First-principles data

We ran SevenNet-l3i5 (machine-learned potential) on trigonal V2TaNbN4 (P3m1) and found that its elastic constant C44 is 47.67 GPa, its νH is 0.411, its polycrystalline longitudinal elastic wave velocity vl is 5.848 km/s, its transverse sound velocity vt of the polycrystalline aggregate is 2.274 km/s and its Debye temperature from elastic constants is 336.4 K.